Simulation summary

Mg2La3In in C2/m, Tl at the In position, sublattice concentration 1/4
functional: r²SCAN+SOC
density of electronic states g(E) within roughly 0.4 eV on either side of the Fermi level: 0.922 states/eV per atom